ThSbO in C2/m was studied in DFT-r2SCAN, where its density equals 9.33 g/cm³, its cohesive energy equals 6.19 eV/atom and its states at Fermi level equals 0.04 per eV per atom.
Na6MnTe4 in P63mc was studied in DFT-r2SCAN, where its calculated least direct gap equals 2.32 eV.